Calculated properties

Q: What does G0W0@ωB97X-D3(BJ)//ωB97X-D3(BJ) give for gaseous VCl3(NHtBu) (name: (tert-butylamido)trichlorovanadium) (remark: not checked against measurements)?
A: The electron binding energy of occupied level 25, numbered downward from the highest with degenerate levels taken together is 19.2 eV, the electron binding energy of occupied level 26, numbered downward from the highest with degenerate levels taken together is 23.0 eV, the electron binding energy of occupied level 27, numbered downward from the highest with degenerate levels taken together is 24.5 eV, the electron binding energy of occupied level 28, numbered downward from the highest with degenerate levels taken together is 24.7 eV and the electron binding energy of occupied level 29, numbered downward from the highest with degenerate levels taken together is 28.2 eV.

Task: estimate the G0W0@ωB97X-D3(BJ)//ωB97X-D3(BJ) result for gaseous Rh(EtCp)2 (name: bis(ethylcyclopentadienyl)rhodium) (remark: not checked against measurements).
Answer: electron binding energy of occupied level 25, numbered downward from the highest with degenerate levels taken together 20.2 eV, electron binding energy of occupied level 26, numbered downward from the highest with degenerate levels taken together 22.1 eV, electron binding energy of occupied level 27, numbered downward from the highest with degenerate levels taken together 24.5 eV and electron binding energy of occupied level 28, numbered downward from the highest with degenerate levels taken together 26.7 eV